Computed values

| Formula | Symmetry | System | Method | Density of states within about 0.2 eV of the Fermi energy [states/eV per atom] |
|---|---|---|---|---|
| BiIn4Sb3 | I4mm, no. 107 | at 1 GPa | DFT-PBEsol | 0.296 |